According to DFT (r2SCAN), an O atom (bonded to 3 In; 3.42 Å from the defect) at an O vacancy (charge +2; the missing O was bonded to 2 In and 1 Ga; nearest metals Ga at 2.1 Å, In at 2.5 Å, In at 2.5 Å, Ga at 2.6 Å and Ga at 3.3 Å) in amorphous InGaZnO4 (remark: such values missed their lab check; a learned potential made the glass) has a quadrupole coupling C_Q of ¹⁷O of 5.01 MHz and a field-gradient asymmetry η of 0.67.